[DFT-r2SCAN] alpha-tungsten monoboride (100), d_slab = 7.8 Å: electron work function = 4.69 eV
[DFT-r2SCAN] InIr₂W (110) (space group P4/mmm), d_slab = 8.1 Å: electron work function = 4.68 eV